Calculations on GaInNAs(110) (space group Pmc21, No. 26) (slab thickness = 16.4 Å) with DFT (r2SCAN) yield an electron affinity of 4.70 eV. Calculations on Ag2MgSiS4(100) (space group I-42m, No. 121) (slab thickness = 8.2 Å) with MACE-MPA-0+D3(BJ) (machine-learned potential) yield a surface energy per unit area of 1.11 J m⁻². With PET-OMat-S (machine-learned potential), we obtain for Cu2NiRh(100) (space group I-4m2, No. 119) (slab thickness = 5.5 Å) a surface energy per unit area of 1.95 J m⁻². With DFT (LDA), we obtain for K2RbCl3(010) (space group Immm, No. 71) (slab thickness = 9.5 Å) an ionization potential (IP) of 6.34 eV. Calculations on SnCrO4(100) (space group I-4m2, No. 119) (slab thickness = 5.7 Å) with BEEF-vdW yield a net magnetic moment μ of 0.33 μB/atom. With MS-B86bl, we obtain for Ni5Co2Fe3 (space group P3m1, No. 156) a DOS within ~0.4 eV of E_F of 0.947 states/eV per atom, a spin polarization near E_F of -60.91 % and a maximum spin magnetic moment on a single atom of 2.610 Bohr magnetons. Calculations on a neutral O-site vacancy (2-fold site) in α-FeSO4 (36-atom host supercell, chemical potentials taken from the elemental phases) with r²SCAN+rVV10 (remark: doubtful: it includes the strain energy of another functional's geometry) yield a formation energy E_f of 2.94 eV. Calculations on Ru5TaSi4(110) (space group P4/mmm, No. 123) (slab thickness = 4.1 Å) with HISS yield a calculated bandgap of 0.00 eV.